Computed values

When solid Mn(C5H5)(C3F4)(CO)2 (C3F4 has SMILES FC(F)=C=C(F)F) (molecular crystal, space group P-1, Z = 2 in the primitive cell) is calculated with rev-vdW-DF2 (remark: this method missed its lab check on differences between like compounds), the ΔZPVE (solid → vapor) is -3.2 kJ mol⁻¹.